According to HSE06 ΔSCF on r²SCAN+rVV10 geometries, a Si atom (bonded to 2 N and 2 C, and to O of the surface) of intact adsorbed SiMe2(NMe2)2 on hydroxylated w-ZnO(0001) with a bridging OH coverage of 5.6 nm⁻² (coverage = 0.92/nm2) (remark: not checked against measurements; the slab has an unscreened polarization field; a bond of the surface opens) has a Si 2p3/2 BE shift vs. Si bonded to 2 N and 2 C in Me2Si(NMe2)2(g) of -1.37 eV.
At the HSE06 ΔSCF on r²SCAN+rVV10 geometries level, a Si atom (in Cl5Si2; bonded to 2 Cl and Si, and to O of the surface) of the adsorbed product of the step O-H* + Si2Cl6 → O-Si(SiCl3)Cl2* + HCl (SiCl3 = trichlorosilyl) on GaAs(110) surface with every topmost Ga capped by one OH and every topmost As by one H (coverage = 0.74/nm2) (remark: not checked against measurements; the surface is metastable, as it has a lower form; the product may have lower forms) shows a Si 2p3/2 binding energy shift relative to Si bonded to 3 Cl and Si in gas-phase Si2Cl6 of -1.88 eV.
At the PBEsol ΔSCF on r²SCAN+rVV10 geometries level, a Si atom (bonded to 4 Cl, and to Ta of the surface) of intact adsorbed SiCl4 on clean c-TaN(100) with a distorted structure (coverage = 0.65/nm2) (remark: not checked against measurements; the thin slab distorts; the surface is metastable, as it has a lower form; partly dissociated, with a bond stretched by over 18%; the slab is probably too thin, so it may be 0.4 eV off; at best metastable, as a reacted form is lower) shows a XPS chemical shift of Si 2p3/2 vs. Si bonded to 4 Cl in SiCl4(g) (adsorbate-free surface work function added) of -4.69 eV.
At the PBEsol ΔSCF on r²SCAN+rVV10 geometries level, a Si atom (bonded to 2 N and 2 C) of intact adsorbed SiMe2(NMe2)2 on bare Pt(111) (coverage 0.94 per nm²) (remark: not checked against measurements) shows a core-level Si 2p3/2 binding-energy shift (relative to Si bonded to 2 N and 2 C in gaseous SiMe2(NMe2)2, after adding the adsorbate-free surface's work function) of 1.42 eV.
At the r²SCAN ΔSCF on r²SCAN+rVV10 geometries level, a Si atom (in a molecule with no bond to the surface; bonded to H, 2 O and C) of intact adsorbed SiHMe(OEt)2 on (101)-oriented α-cristobalite SiO2 with a single-silanol surface concentration of 4.9 × 10¹⁴ cm⁻² (coverage = 0.61/nm2) (remark: not checked against measurements) shows a core-level Si 2p3/2 binding-energy shift (relative to Si bonded to H, 2 O and C in gaseous SiHMe(OEt)2) of 0.59 eV, an initial-state part of the Si 2p3/2 shift (relative to Si bonded to H, 2 O and C in gaseous SiHMe(OEt)2) of 1.19 eV and a final-state (screening) part of the Si 2p3/2 shift (relative to Si bonded to H, 2 O and C in gaseous SiHMe(OEt)2) of -0.60 eV.
According to RPBE ΔSCF on r²SCAN+rVV10 geometries, a Si atom (in ClHSi; bonded to H and Cl, and to 3 Co of the surface) of reacted SiH3Cl (split into ClH2Si (on Co) and H (on Co)) on bare Co(0001) (coverage 1.19 per nm²) (remark: not checked against measurements; other products may be lower) has a ΔBE(Si 2p3/2) vs. Si bonded to 3 H and Cl in SiH3Cl(g) (adsorbate-free surface work function added) of -2.87 eV.
According to r²SCAN ΔSCF on r²SCAN+rVV10 geometries, a Si atom (bonded to 2 H and N, and to 2 O of the surface) of intact adsorbed SiH3(NMe2) on surface-hydroxylated m-HfO2(-111) (2.3 OH_t and 2.3 OH_br per nm²) (coverage = 0.76/nm2) (remark: not checked against measurements) has a core-level Si 2p3/2 binding-energy shift (relative to Si bonded to 3 H and N in gaseous SiH3(NMe2)) of -0.48 eV, an initial-state part of the Si 2p3/2 shift (relative to Si bonded to 3 H and N in gaseous SiH3(NMe2)) of 1.25 eV and a final-state (screening) part of the Si 2p3/2 shift (relative to Si bonded to 3 H and N in gaseous SiH3(NMe2)) of -1.73 eV.